| Crystal | Symmetry | System | Functional | Remark | Result |
|---|---|---|---|---|---|
| slab model of the monoclinic Hf0.5Zr0.5O2 (-111) surface (P21/c, free-standing, 2 cation layers) | - | alternating Hf/Zr planes, optimized in-plane lattice constants, areas from the as-cut cell, no adsorbates | LDA on r2SCAN+rVV10 geometries | not checked against measurements | surface energy per unit area (mean of both faces) 1.19 J/m²; energy above the bulk monoclinic (P21/c) polymorph 819.4 meV per cation; magnitude of the vacuum potential step across the slab 0.12 eV |
| the reaction TaH(Cp)* → Ta(Cp)* + H* on N-terminated ε-TaN(10-11) | - | - | harmonic transition-state theory on rev-vdW-DF2 | this method missed its lab check on barriers | log10(kf/s⁻¹) at 200 °C 8.0; log10(kf/s⁻¹) at 300 °C 8.9; log10(kf/s⁻¹) at 400 °C 9.6; log10 of the reverse rate constant in s⁻¹ at 300 °C, per site at unit coverages 8.1 |
| underdense amorphous InGaZnO4 of density 4.75 g/cm³ | - | O atom (bonded to 1 In and 2 Zn at 1.86 to 2.00 Å), defect-free, melt-quenched sample 1 | r2SCAN with semicore states | such values missed their lab check; a learned potential made the glass | nuclear quadrupole coupling constant C_Q of ¹⁷O 4.70 MHz |
| α-cristobalite SiO2(101) slab with single (Q3) silanols at a coverage of 4.9 nm⁻² | - | O atom (in a molecule with no bond to the surface; bonded to P; accepting 2 H bonds from O) of intact adsorbed BuPO3H2, θ = 0.61 nm⁻² | r2SCAN ΔSCF on r2SCAN+rVV10 geometries | not checked against measurements | core-level O 1s binding-energy shift (relative to O bonded to P in gaseous BuPO3H2) 0.20 eV; initial-state part of the O 1s shift (relative to O bonded to P in gaseous BuPO3H2) 1.08 eV; final-state (screening) part of the O 1s shift (relative to O bonded to P in gaseous BuPO3H2) -0.88 eV |
| α-aluminum(III) oxide | R-3c | P_Al center, overall spin moment 0 μB when the defect charge is +2, 1 μB when it is +1 | DD-r2SCAN + one-dimensional multiphonon theory with HSE06 coupling | one charge is never the lowest (negative U); the carrier changes its orbital on the way; from an extrapolated curve; near or past the s-wave limit, so it only shows fast capture; such values missed their lab check badly, and real capture can be far faster | direct multiphonon-emission cross section for conduction-band electron capture at 300 K, q = +2 7.9e-13 cm² |
| wurtzite GaN | P63mc | As on N's site next to F on N's site, charge 0, atom: As with 4 Ga at 2.27 to 2.33 Å, part of the defect | PBEsol ΔSCF on r2SCAN geometries | such values missed their lab check | As 3d core-level binding energy shift relative to substitutional As on the Ga site in charge state +2 -4.67 eV |
| tetragonal SrNi2As2 | I4/mmm | geometry optimized at the r²SCAN level | r2SCAN | - | Fermi velocity averaged over the Fermi surface 4.90 ×10⁵ m/s |
| gaseous TeI⁻ | - | singlet, anion of: tellurium monoiodide | ωB97X-D3(BJ) | - | Hirshfeld atomic charge of Te -0.65 e; Hirshfeld atomic charge of I -0.35 e |